Simulation summary

Compound	System	Method	Remark	Ta-Ta bond length (min) [Å]	Longest Ta–Ta bond [Å]	Shortest Ta(surface)–Cl(adsorbate) bond length [Å]	Distance from Ta to its farthest bonded Cl neighbour in the adsorbate [Å]	Length of the Ta-Mo bond to the adsorbed species [Å]
bare Ta(110)	surface Ta atom (bonded to 10 Ta, and to 2 Cl and Mo of the adsorbate; 0.1 Å above the adsorbate-free surface's top heavy atom; one of 2 alike) beside intact adsorbed MoCl5, coverage 0.81 per nm²	r2SCAN+rVV10	at best metastable, as a reacted form is lower	2.85	3.38	2.59	2.60	2.97